cubic perovskite RbHgF3 in Pm-3m, element: F, temperature: 800, vacancies: 0 by PET-MAD, by classical dynamics (remark: an upper limit) → log₁₀ of the fluorine tracer diffusion coefficient D* (or its upper limit) in the pristine crystal at 800 K, from MD with a universal interatomic potential -8.17 cm²/s, universal-MLIP MD log₁₀(σ) for F ion conduction in the defect-free lattice at T = 800 K (value or upper bound) -3.87 S/cm
PbRbF3 in Pnma, element: F, temperature: 800, vacancies: 0 by PET-MAD, by classical dynamics → log₁₀ of the fluorine tracer diffusion coefficient D* (or its upper limit) in the pristine crystal at 800 K, from MD with a universal interatomic potential -5.75 cm²/s, universal-MLIP MD log₁₀(σ) for F ion conduction in the defect-free lattice at T = 800 K (value or upper bound) -1.09 S/cm, activation energy of fluorine self-diffusion in the pristine crystal from universal-potential molecular dynamics 0.47 eV
SnGaBaF7 in P-1, element: F, temperature: 800, vacancies: 0 by PET-MAD, by classical dynamics (remark: an upper limit) → log₁₀ of the fluorine tracer diffusion coefficient D* (or its upper limit) in the pristine crystal at 800 K, from MD with a universal interatomic potential -6.74 cm²/s, universal-MLIP MD log₁₀(σ) for F ion conduction in the defect-free lattice at T = 800 K (value or upper bound) -1.73 S/cm
BiKF4 in I4_1/amd, element: F, temperature: 800, vacancies: 0 by PET-MAD, by classical dynamics → log₁₀ of the fluorine tracer diffusion coefficient D* (or its upper limit) in the pristine crystal at 800 K, from MD with a universal interatomic potential -4.78 cm²/s, universal-MLIP MD log₁₀(σ) for F ion conduction in the defect-free lattice at T = 800 K (value or upper bound) 0.25 S/cm, activation energy of fluorine self-diffusion in the pristine crystal from universal-potential molecular dynamics 0.18 eV
NiLaF7 in P2_1, element: F, temperature: 800, vacancies: 0 by PET-MAD, by classical dynamics (remark: an upper limit) → log₁₀ of the fluorine tracer diffusion coefficient D* (or its upper limit) in the pristine crystal at 800 K, from MD with a universal interatomic potential -7.47 cm²/s, universal-MLIP MD log₁₀(σ) for F ion conduction in the defect-free lattice at T = 800 K (value or upper bound) -2.37 S/cm
LaRb3F6 in P2_1/c, element: F, temperature: 800, vacancies: 0 by PET-MAD, by classical dynamics (remark: an upper limit) → log₁₀ of the fluorine tracer diffusion coefficient D* (or its upper limit) in the pristine crystal at 800 K, from MD with a universal interatomic potential -8.38 cm²/s, universal-MLIP MD log₁₀(σ) for F ion conduction in the defect-free lattice at T = 800 K (value or upper bound) -3.61 S/cm